DFT results

1. Sr2Rh in Fm-3m, (111) surface, 8.3 Å film: optB88-vdW D(E) averaged from about 0.2 eV below to about 0.2 eV above E_F 0.967 states/eV per atom
2. InNiMg in No. 62, (100) slab, 4.3 Å thick film: r²SCAN (remark: doubtful) D(E) averaged from about 0.2 eV below to about 0.2 eV above E_F 0.771 states/eV per atom
3. Ta2Al3 in Fdd2: r²SCAN D(E) averaged from about 0.2 eV below to about 0.2 eV above E_F 0.545 states/eV per atom
4. Ru₅TiSi₄ in No. 123, (101) slab, 11.5 Å thick film: r2SCAN+D3(BJ)-ATM D(E) averaged from about 0.2 eV below to about 0.2 eV above E_F 0.370 states/eV per atom
5. ZrCo₂Ge₂ in No. 139, (100) slab, 5.7 Å thick film: GGA-PBEsol D(E) averaged from about 0.2 eV below to about 0.2 eV above E_F 1.038 states/eV per atom
6. MoW₂Ta₃ in No. 123, (110) slab, 9.1 Å thick film: vdW-DF-cx D(E) averaged from about 0.2 eV below to about 0.2 eV above E_F 0.873 states/eV per atom
7. Pd₄PtRh, (001)-oriented film, slab thickness of about 13 Å, surface indexed in the ordered cell: r²SCAN D(E) averaged from about 0.2 eV below to about 0.2 eV above E_F 2.064 states/eV per atom
8. CuRu₄Ti₅ in No. 83: HSE D(E) averaged from about 0.2 eV below to about 0.2 eV above E_F 0.455 states/eV per atom